{"compound": "transition state of the gas-phase silylation Mo(CH2CHCH2)Cp(CO)2 + SiHCl3 → Mo(SiCl3)Cp(CO)2 + CH3CHCH2", "system": "on the singlet potential energy surface", "method": "ωB97X-D3(BJ)", "breaking Mo–C bond length [Å]": 2.34, "Mayer bond order of the breaking Mo–C bond": 0.81, "breaking H–Si bond length [Å]": 2.43, "Mayer bond order of the breaking H–Si bond": 0.05, "length of the forming Mo–Si bond [Å]": 2.48, "Mayer bond order (MBO) of the Mo–Si bond being formed": 0.91}
{"compound": "the gas-phase ligand exchange Mo((CH3)3CN)2(N(CH3)2)2 + Al(CH3)3 → Mo((CH3)3CN)2(N(CH3)2)(CH3) + Al(N(CH3)2)(CH3)2", "method": "ωB97X-D3(BJ)", "newly formed Mo–C bond distance in product 1 [Å]": 2.13, "Mayer bond order between the newly bonded Mo and C atoms in the first product": 1.10, "Hirshfeld atomic charge of molybdenum in product 1 [e]": 0.73, "length of the new aluminum–nitrogen bond in the second reaction product [Å]": 1.78, "Mayer bond index for the Al-N bond formed in the second product": 1.14, "Hirshfeld atomic charge of Al in the second reaction product [e]": 0.57}
{"compound": "gas-phase reaction MoH2Cp2 + Si(CH3)(OSiH3)3 → MoH2(CH3)Cp + Si(OSiH3)3(cyclo[CHCHCHCHCH])", "system": "second reactant: a molecular model of a methyl; surface modeled: a low-k organosilicate", "method": "ωB97X-D3(BJ)", "newly formed Mo–C bond distance in product 1 [Å]": 2.08, "Mayer bond order between the newly bonded Mo and C atoms in the first product": 1.01, "Hirshfeld atomic charge of molybdenum in product 1 [e]": 0.46, "length of the new silicon–carbon bond in the second reaction product [Å]": 1.87, "Mayer bond index for the Si-C bond formed in the second product": 0.98, "net charge on the second product's reaction-site silicon from Hirshfeld population analysis [e]": 0.56}